1. Fe-Ni compound Fe4Ni in Fmmm: WC density of states within about 0.2 eV of the Fermi energy 1.035 states/eV per atom, spin polarization around the Fermi energy 2.36 %, largest atomic spin magnetic moment 2.431 μB
2. NaBiHf2O6 in P4/mmm, at 5 GPa: PBEsol V/N 13 A^3/atom
3. Hg2Cd3S2Se3 in R3m: AM05 enthalpy of formation -0.5 eV per atom
4. Tl2Te5 in I4/m: LAK hole effective mass (harmonic mean over directions) 0.391 m0